Computed values

bare Pt(111) slab, one impact of a neutral 4 eV Xe atom, polar angle of incidence 45°, impact parameters of 1.30 Å and 0.93 Å with respect to two first-layer Pt atoms, surface temperature 0 K by r2SCAN molecular dynamics (remark: not checked against measurements; one trajectory, not a mean) → kinetic energy of the reflected xenon atom 2.15 eV, reflected Xe energy as a percentage of its incident energy 53.7 %, outgoing angle of the reflected xenon atom with respect to the surface normal 53 °, total scattering angle of reflected Xe with respect to the incident beam direction 83 °
amorphous SiO2 with 4.1 OH per nm², C atom (in C6H16NSi; bonded to 3 H and Si; one of 2 alike) of the adsorbed product of the step O-H* + SiMe3(NEt2) → O-SiMe2(NEt2)* + CH4, coverage 0.69 per nm² by PBEsol ΔSCF on r2SCAN+rVV10 geometries (remark: not checked against measurements; one small patch, and a learned potential made the glass; the surface is metastable, as it has a lower form; the product may have lower forms) → core-level C 1s binding-energy shift (relative to C bonded to 3 H and Si in gaseous SiMe3(NEt2)) 0.21 eV